Within SevenNet-l3i5 (machine-learned potential), Zn<sub>2</sub>Zr<sub>2</sub>CdMg [Imma] (remark: doubtful: it relaxed to a cell whose proportions differ from the given one's by over 8%) is found to have a G<sub>H</sub> of 11.84 GPa, an E<sub>VRH</sub> of 33.47 GPa, a highest zone-center phonon frequency of the computed cell of 228.9 cm-1, a Poisson's ratio (Voigt–Reuss–Hill average) of 0.413, a polycrystalline longitudinal sound velocity of 3.589 km/s and a transverse elastic wave velocity in the polycrystal of 1.378 km/s.

Within DFT (LDA), BiCa<sub>2</sub>K<sub>2</sub>As [P4mm] is found to have a G<sub>H</sub> of 10.64 GPa, an E<sub>VRH</sub> of 27.49 GPa, an elastic stiffness c11 of 44.28 GPa, an elastic stiffness c12 of 3.96 GPa and an elastic stiffness c13 of 16.03 GPa.

Within PET-OMAD-S (machine-learned potential), Mo<sub>2</sub>WSi<sub>6</sub> [C222] is found to have a G<sub>H</sub> of 134.3 GPa, an E<sub>VRH</sub> of 331.0 GPa, a Poisson's ratio (Voigt–Reuss–Hill average) of 0.233, a polycrystalline longitudinal sound velocity of 7.129 km/s, a transverse elastic wave velocity in the polycrystal of 4.209 km/s and a Θ<sub>D</sub> (elastic) of 586.8 K.

Within PET-MAD-S 1.6 (machine-learned potential), Be<sub>4</sub>Ra<sub>2</sub>As<sub>3</sub>P [Amm2] is found to have a G<sub>H</sub> of 36.81 GPa, an E<sub>VRH</sub> of 90.66 GPa, a highest zone-center phonon frequency of the computed cell of 531.0 cm-1, a RaBe<sub>2</sub>P<sub>2</sub>–RaBe<sub>2</sub>As<sub>2</sub> mixing energy (I4/mmm endmembers as reference) of -1.508 meV atom⁻¹, a Poisson's ratio (Voigt–Reuss–Hill average) of 0.231 and a polycrystalline longitudinal sound velocity of 4.185 km/s.

PtCsO<sub>6</sub>I [P312] was studied in MACE-MPA-0 (machine-learned potential), where its G<sub>H</sub> equals 12.93 GPa, its E<sub>VRH</sub> equals 33.83 GPa, its elastic stiffness c11 equals 96.63 GPa, its elastic stiffness c12 equals 37.15 GPa, its elastic stiffness c13 equals 7.92 GPa and its elastic stiffness c33 equals 27.37 GPa.

Within MACE-MPA-0+D3(BJ) (machine-learned potential), CdCu<sub>2</sub>SiS<sub>4</sub> [I-42m] is found to have a G<sub>H</sub> of 25.49 GPa, an E<sub>VRH</sub> of 69.10 GPa, an elastic stiffness c11 of 106.7 GPa, an elastic stiffness c12 of 78.23 GPa, an elastic stiffness c13 of 67.63 GPa and an elastic stiffness c33 of 86.88 GPa.

Within PET-OMat-S (machine-learned potential), AlInPSb [Pm] is found to have a G<sub>H</sub> of 27.63 GPa, an E<sub>VRH</sub> of 70.58 GPa, a highest zone-center phonon frequency of the computed cell of 367.3 cm-1, a Poisson's ratio (Voigt–Reuss–Hill average) of 0.277, an empirically estimated Vickers hardness of 4.173 GPa and a polycrystalline longitudinal sound velocity of 4.527 km/s.

MgHg4SeTe4 [Imm2] was studied in DFT-PBEsol, where its G<sub>H</sub> equals 13.04 GPa, its E<sub>VRH</sub> equals 35.46 GPa, its Poisson's ratio (Voigt–Reuss–Hill average) equals 0.359, its polycrystalline longitudinal sound velocity equals 2.893 km/s, its transverse elastic wave velocity in the polycrystal equals 1.355 km/s and its Θ<sub>D</sub> (elastic) equals 141.4 K.

AlZnPO [Pca2<sub>1</sub>] was studied in SevenNet-l3i5 (machine-learned potential), where its G<sub>H</sub> equals 32.74 GPa, its E<sub>VRH</sub> equals 86.64 GPa, its Poisson's ratio (Voigt–Reuss–Hill average) equals 0.323, its polycrystalline longitudinal sound velocity equals 5.832 km/s, its transverse elastic wave velocity in the polycrystal equals 2.981 km/s and its Θ<sub>D</sub> (elastic) equals 397.1 K.

Within BEEF-vdW, aluminum orthoniobate [F-43m] is found to have a G<sub>H</sub> of 20.32 GPa, an E<sub>VRH</sub> of 56.80 GPa, an elastic stiffness c11 of 109.5 GPa, an elastic stiffness c12 of 83.64 GPa and an elastic stiffness c44 of 27.50 GPa.

Ta2Al3Pb [Fmmm] was studied in PET-MAD-S 1.6 (machine-learned potential), where its G<sub>H</sub> equals 44.69 GPa, its E<sub>VRH</sub> equals 115.3 GPa, its Poisson's ratio (Voigt–Reuss–Hill average) equals 0.290, its polycrystalline longitudinal sound velocity equals 4.301 km/s, its transverse elastic wave velocity in the polycrystal equals 2.337 km/s and its Θ<sub>D</sub> (elastic) equals 277.1 K.

Within PET-MAD-S 1.6+D3(BJ) (machine-learned potential), Sn2GeSiO8 [Cmmm] is found to have a G<sub>H</sub> of 128.9 GPa, an E<sub>VRH</sub> of 328.4 GPa, a Poisson's ratio (Voigt–Reuss–Hill average) of 0.274, a polycrystalline longitudinal sound velocity of 8.091 km/s, a transverse elastic wave velocity in the polycrystal of 4.514 km/s and a Θ<sub>D</sub> (elastic) of 690.0 K.

FeSr<sub>2</sub>BaO<sub>5</sub> [Immm] was studied in PET-OMat-S (machine-learned potential), where its G<sub>H</sub> equals 37.71 GPa, its E<sub>VRH</sub> equals 99.51 GPa, its Poisson's ratio (Voigt–Reuss–Hill average) equals 0.319, its polycrystalline longitudinal sound velocity equals 5.137 km/s, its transverse elastic wave velocity in the polycrystal equals 2.646 km/s and its Θ<sub>D</sub> (elastic) equals 354.9 K.

Within PET-MAD-S 1.6 (machine-learned potential), MgCu<sub>2</sub>GeTe<sub>4</sub> [I-4] is found to have a G<sub>H</sub> of 18.89 GPa, an E<sub>VRH</sub> of 50.13 GPa, an elastic stiffness c11 of 63.39 GPa, an elastic stiffness c12 of 40.21 GPa, an elastic stiffness c13 of 41.16 GPa and an elastic stiffness c33 of 63.42 GPa.

Within PET-OMat-S+D3(BJ) (machine-learned potential), BaNa<sub>4</sub>Sb<sub>2</sub> [R-3m] is found to have a G<sub>H</sub> of 16.29 GPa, an E<sub>VRH</sub> of 40.10 GPa, an elastic stiffness c11 of 55.19 GPa, an elastic stiffness c12 of 14.65 GPa, an elastic stiffness c13 of 11.97 GPa and an elastic stiffness c33 of 39.25 GPa.

Within PET-OMAD-S (machine-learned potential), NaGeP [R3m] is found to have a G<sub>H</sub> of 26.15 GPa, an E<sub>VRH</sub> of 64.23 GPa, an elastic stiffness c11 of 100.5 GPa, an elastic stiffness c12 of 18.67 GPa, an elastic stiffness c13 of 16.28 GPa and an elastic stiffness c33 of 60.79 GPa.